Computed values

- Si–H bond cleavage in the silicon cluster model Si(SiH3)3-H by HF2⁻ in aqueous solution, cluster-continuum, 1 added explicit waters, etchant at 1 M, addition–elimination via an adduct: ωB97M-V/SMD//B3LYP-D4 (remark: this method missed its lab check; no saddle was found, so a constrained structure stands in for it; with so few waters the separated reactants lie too high, so the etchant seems too reactive) free energy of the Si–H cleavage/H-transfer transition state TS2 at 25 °C relative to the reactants at infinite separation 89.4 kJ mol⁻¹
- Ru2Al3 (#139), substitutional tin impurity at the ruthenium site: DFT-r2SCAN (remark: not checked against measurements) Sn impurity formation energy, referenced to bulk Sn and bulk Ru 2.77 eV
- hydroxylated (111)-oriented slab of bixbyite In2O3 with 3.4 bridged OH groups per nm², surface In atom (bonded to 5 O; 1.5 Å below the adsorbate-free surface's top heavy atom) beside the adsorbed product of the step O-ZnEt* + H2O → O-Zn(OH)* + C2H6 (earlier: ZnEt2 binds at O-H and loses Et as C2H6), surface coverage 0.56 nm⁻²: r²SCAN ΔSCF on r²SCAN+rVV10 geometries (remark: its lab check passed, but had no case like this; its calibration, in a metal, may not carry over; the product may have lower forms) In 3d5/2 binding energy (referenced to the vacuum level of the adsorbate-free surface, calibrated to one measured line) 448.77 eV
- BAs (F-43m) with Si on 3.12% of the B sites (1.1×10²¹ cm⁻³), periodic array of neutral dopants, at the undoped r2SCAN lattice, no spin-orbit coupling: TASK on r²SCAN geometries (remark: the same calculation in HSE06 missed its lab check) calculated doping-induced band gap change between the host-like band edges -0.076 eV
- reaction Co(acac)2* → Co(CH3C(O)CHC(CH2)O)(acac)* + H* on Si-terminated CoSi2(111) precovered with 2.7 N(CH3)2 per nm², 1.49 nm² cell, acac: acetylacetonate: r²SCAN+rVV10//rev-vdW-DF2 (remark: the same calculation in rev-vdW-DF2 missed its lab check on clean surfaces' barriers; may be bound too weakly, as this method favours another spin) E_a from the adsorbed reactant 0.82 eV, apparent activation barrier, referenced to the gas-phase reactant -0.53 eV, difference in gas-referenced transition-state energy between the covered and clean surfaces (covered − clean) 0.95 eV
- amorphous In-Ga-Zn oxide (In:Ga:Zn = 10:1:1), O atom (neighbours Ga at 2.03 Å (which has 5 O), In at 2.11 Å (6 O), In at 2.16 Å (6 O)), defect-free, quenched sample 6, rearranged to a lower form, 1 eV broadening, energy scale calibrated to ZnO's measured peak: r²SCAN with a full core hole (remark: such values missed their lab check; a learned potential made the glass) O K-edge NEXAFS peak position (5th of 5) 546.3 eV
- the reaction WCl5(g) + 5/2 chd(g) → W(s) + 5/2 C6H6(g) + 5 HCl(g), chd: 1,3-cyclohexadiene: rev-vdW-DF2 (remark: this method missed its lab check, putting depositions too far uphill) ΔE_rxn (electronic) 0.23 eV, Gibbs reaction energy at 200 °C, all gases at 1 bar each -2.61 eV, Gibbs reaction energy at 300 °C, all gases at 1 bar each -3.10 eV, Gibbs reaction energy at 400 °C, all gases at 1 bar each -3.60 eV
- beta-Ga2O3 (#12), substitutional antimony impurity at the gallium site, charge +1, spin 1/2, on the Ga site with 6 O at a mean 2.00 Å, about Cs symmetry, nucleus: Sb with 6 O at 2.05 to 2.17 Å, part of the defect and with the most spin: DD-PBE0 on HSE06 geometries (remark: this charge is never the stable one; the isotropic part lacks core polarization) isotropic part of the ¹²¹Sb hyperfine tensor 17178 MHz, axial hyperfine parameter b of ¹²¹Sb (A∥ = A_iso + 2b) 8.48 MHz
- hydroxylated hexagonal La2O3(0001), with 10.0 OH per nm², surface O atom (bonded to H and 2 La, and to Zr of the adsorbate; 0.2 Å above the adsorbate-free surface's top heavy atom) beside the adsorbed product of the step O-Zr(NEtMe)3* + H2O → O-Zr(NEtMe)2(OH)* + HNEtMe (earlier: Zr(NEtMe)4 binds at O-H and loses NEtMe as HNEtMe), coverage 0.83 per nm²: HSE06 ΔSCF on r²SCAN+rVV10 geometries (remark: its lab check passed, but had no case like this; one of several forms of this termination; the surface is metastable, as it has a lower form; the product may have lower forms; a little less sure, as it converged slowly) O 1s binding energy (referenced to the vacuum level of the adsorbate-free surface, calibrated to one measured line) 534.94 eV
- Zr-site-substituted SrZrO3 in the perovskite structure (4 Sn per 8 f.u.), single SQS cell clamped at its stress-free shape and volume, P-1 space group, pseudocubic setting with a ≤ b ≤ c, one domain, T = 0 K: r²SCAN+rVV10 with PBEsol's Born charges and ε∞ (remark: this method missed its lab check) smallest principal static dielectric constant ε_s,min 20.3, middle principal value of the diagonalised static permittivity tensor 23.2, largest principal component of the total (electronic + ionic) static dielectric tensor 23.6
- HfZrO4 (#7), complex of a substitutional aluminum impurity at the hafnium site and a substitutional tungsten impurity at the hafnium site, polar orthorhombic phase, Hf and Zr in alternate (001) planes, charge +1, atom: O with 1 Al at 2.05 Å, 2 Zr at 2.17 to 2.43 Å and 1 W at 2.19 Å, 2.1 Å from the defect: r²SCAN ΔSCF (remark: such values missed their lab check) O 1s binding energy shift with respect to the corresponding site in the pristine bulk -0.03 eV, O 1s core-level shift with respect to the site-averaged pristine bulk value 0.19 eV, initial-state component of the oxygen 1s XPS chemical shift, referenced to the same crystallographic site in the defect-free host 0.19 eV, final-state term of the O 1s CLS (referenced to the equivalent site in the defect-free bulk) -0.22 eV
- rock-salt Al0.67Sc0.33N co-doped with 2.08 at.% Zn and 2.08 at.% Si (cation basis), unstressed, disorder represented by a single Al30Sc16SiZnN48 quasirandom cell: DFT (LDA) (remark: not checked against measurements) cell length a 4.178 angstrom